DFT results

compound, space group, method, remark, maximum zone-center phonon frequency (no LO-TO splitting) [cm⁻¹]
tetragonal PtPd8, "I4/mmm, tetragonal", PET-OMAD-S (machine-learned potential), without LO-TO splitting, 201
tetragonal Ta8W, "I4/mmm, tetragonal", PET-MAD-S 1.6 (machine-learned potential), without LO-TO splitting, 145
rhombohedral Rb2K2CdBi2, "R-3m, rhombohedral", SevenNet-l3i5 (machine-learned potential), without LO-TO splitting, 159
monoclinic HAlSeO5, "C2/c, monoclinic", MACE-MPA-0 (machine-learned potential), without LO-TO splitting, 3593
orthorhombic NbZr2Ru4Ge2Si2, "Immm, orthorhombic", DFT (PBEsol), without LO-TO splitting, 444
Fr2HfF6, P-3m1, PET-MAD-S 1.6 (machine-learned potential), without LO-TO splitting, 555
monoclinic Ag2MnSiSSe3, "Cm, monoclinic", DFT (PBEsol), without LO-TO splitting, 452
monoclinic C12H4Br4O2, "P2_1/c, monoclinic", PET-OMAD-S+D3(BJ) (machine-learned potential), without LO-TO splitting, 3084
cubic Ca8Rh, "Fm-3m, cubic", PET-OMat-S (machine-learned potential), without LO-TO splitting, 210
MnFe4Ni15, P4/mmm, MEAM (force field), without LO-TO splitting, 307
tetragonal TiNi2Zn, "P4/mmm, tetragonal", hybrid DFT (HSE06), without LO-TO splitting, 295
triclinic ZnGaAlSe3Te, "P1, triclinic", SevenNet-l3i5 (machine-learned potential), without LO-TO splitting, 343
Gd3Te2F4, I4/mmm, DFT (PBEsol), without LO-TO splitting, 342
YPt2Si, P63/mmc, PET-OMat-S (machine-learned potential), without LO-TO splitting, 269
trigonal Ga3Al3P4Sb2, "P3m1, trigonal", DFT (PBEsol), without LO-TO splitting, 430
tetragonal Ta4Ru5Al, "P4/mmm, tetragonal", PET-OMat-S (machine-learned potential), without LO-TO splitting, 346